First-principles data

Task: estimate the LDA result for a neutral P-site vacancy (site 4 of 4) in InAl$_2$P$_3$ (R3, No. 146) (48-atom cell).
Answer: theoretical largest energy gap near the Fermi level 1.074 eV and theoretical ε(lowest unoccupied) − ε(highest occupied) 0.000 eV

Task: estimate the r2SCAN result for a neutral C interstitial in ScZnGaAl (Pmmm) (32-atom cell).
Answer: maximum displacement of a host atom from its unrelaxed position 0.098 Å

Q: What does r²SCAN+rVV10 give for Zn substituting for Ga (site 1 of 6) in InGa6P7 (R3m) (1 in 18)?
A: The ΔE$_{sub}$ is 0.89 eV.

Q: What does HSE06 give for a KBaHgSb(110) slab (F$\bar{4}$3m, No. 216) (14.4 Å film)?
A: The theoretical minimum direct band gap is 1.051 eV.

Q: What does HSE06 give for a NiCu$_5$Al$_4$(010) slab (Cm, No. 8) (4.1 Å film)?
A: The theoretical band-gap energy is 0.00 eV.

Q: What does PBEsol give for Pb$_4$Sn$_4$S$_4$TeSe$_3$ (Cm, No. 8)?
A: The mean atomic volume is 26.4 Å3/atom.

Q: What does HSE06 give for an Au$_3$Sb$_2$(010) slab (Ibam, No. 72) (17.0 Å film)?
A: The vacuum work function is 4.54 eV.

Q: What does HSE06 give for a LuSeO$_3$F(010) slab (P2$_1$/m, No. 11) (3.4 Å film)?
A: The average nearest-neighbour interatomic distance is 1.857 Å, the slab thickness between the outermost nuclei is 2.480 Å and the separation of the closest pair of atoms is 1.697 Å.

Q: What does r²SCAN+D3(BJ)-ATM give for a CdGa$_2$HfO$_6$(11$\bar{2}$0) slab (P$\bar{3}$m1, No. 164) (6.8 Å film)?
A: The conduction band minimum below the vacuum level is 3.57 eV.

Task: estimate the HSE06 result for a Pt$_2$AuSn$_4$(0001) slab (R$\bar{3}$m, No. 166) (9.2 Å film) (remark: doubtful: it includes the strain energy of another functional's geometry).
Answer: surface energy γ 0.91 J m-2

Q: What does LDA give for Pb substituting for Al in low-cristobalite AlPO4 (C2221) (1 in 4) (remark: doubtful: it includes the strain energy of another functional's geometry)?
A: The ΔE$_{sub}$ is 6.85 eV.

Task: estimate the PBEsol result for a TaW$_2$Mo(010) slab (Immm, No. 71) (8.9 Å film).
Answer: surface energy γ 3.32 J m-2